Compound	Symmetry	Method	Result
MgSnCl6	R-3, #148	r²SCAN	elastic constant C13 20.97 GPa; elastic constant C33 67.99 GPa; elastic constant C44 25.49 GPa; Poisson's ratio (Hill average) 0.212; longitudinal speed of sound in a polycrystal 4.274 km/s; transverse speed of sound in a polycrystal 2.583 km/s
MgGa2GeN4	I-42m, #121	r²SCAN	elastic constant C13 149.8 GPa; elastic constant C33 244.3 GPa; elastic constant C44 154.7 GPa; Poisson's ratio (Hill average) 0.266; longitudinal speed of sound in a polycrystal 7.775 km/s; transverse speed of sound in a polycrystal 4.387 km/s
Bi4As2S3	P-3m1	rVV10	elastic constant C13 27.50 GPa; elastic constant C33 53.85 GPa; elastic constant C44 29.65 GPa; Poisson's ratio (Hill average) 0.244
WRh2Cu	I4/mmm, #139	PBEsol	elastic constant C13 242.8 GPa; elastic constant C33 414.0 GPa; elastic constant C44 149.5 GPa; Poisson's ratio (Hill average) 0.320; longitudinal speed of sound in a polycrystal 5.634 km/s; transverse speed of sound in a polycrystal 2.902 km/s
Y4InAl2N7	R3m, #160	PBEsol	elastic constant C13 97.84 GPa; elastic constant C33 360.7 GPa; elastic constant C44 93.42 GPa; Poisson's ratio (Hill average) 0.294; longitudinal speed of sound in a polycrystal 7.128 km/s; transverse speed of sound in a polycrystal 3.852 km/s
Li4AgCl5	R-3m, #166	HSE06	elastic constant C13 21.41 GPa; elastic constant C33 67.27 GPa; elastic constant C44 12.85 GPa; Poisson's ratio (Hill average) 0.299; longitudinal speed of sound in a polycrystal 4.352 km/s; transverse speed of sound in a polycrystal 2.329 km/s
NbCu	P6_3/mmc, #194	HSE06	elastic constant C13 121.1 GPa; elastic constant C33 246.3 GPa; elastic constant C44 65.14 GPa; Poisson's ratio (Hill average) 0.379; longitudinal speed of sound in a polycrystal 5.204 km/s; transverse speed of sound in a polycrystal 2.294 km/s
ordered LiBa0.5Sr0.5As	P-3m1, #164	N12	elastic constant C13 23.79 GPa; elastic constant C33 52.86 GPa; elastic constant C44 32.66 GPa; Poisson's ratio (Hill average) 0.194; longitudinal speed of sound in a polycrystal 4.203 km/s; transverse speed of sound in a polycrystal 2.589 km/s
CaScS2	R-3m, #166	PBEsol	elastic constant C13 55.96 GPa; elastic constant C33 141.3 GPa; elastic constant C44 72.91 GPa; Drude plasma energy (mean over directions) 4.490 eV; Drude plasma energy (in the basal plane) 4.816 eV; Drude plasma energy (along c) 3.755 eV
ordered TiPtSn0.25Si0.75	I-42m, #121	PBEsol	elastic constant C13 137.9 GPa; elastic constant C33 239.6 GPa; elastic constant C44 88.72 GPa; Poisson's ratio (Hill average) 0.318; longitudinal speed of sound in a polycrystal 5.316 km/s; transverse speed of sound in a polycrystal 2.747 km/s
TaNbMoRh	P4mm	PBEsol	elastic constant C13 171.7 GPa; elastic constant C33 372.5 GPa; elastic constant C44 78.80 GPa; Drude plasma energy (mean over directions) 5.087 eV; Drude plasma energy (in the basal plane) 5.072 eV; Drude plasma energy (along c) 5.118 eV
Nb2RuCo	P4/mmm, #123	PBEsol	elastic constant C13 212.0 GPa; elastic constant C33 334.4 GPa; elastic constant C44 67.45 GPa; Poisson's ratio (Hill average) 0.398; longitudinal speed of sound in a polycrystal 5.588 km/s; transverse speed of sound in a polycrystal 2.304 km/s